- ordered Cs₀.₂₅Rb₀.₅K₀.₂₅F (No. 44): HSE06 (remark: without LO-TO splitting) top optical phonon 293 cm-1
- c-titanium disulfide, -2.25% biaxial strain in the (110) plane, other dimensions held: GFN1-xTB (tight binding) (remark: without LO-TO splitting) top optical phonon 348 cm-1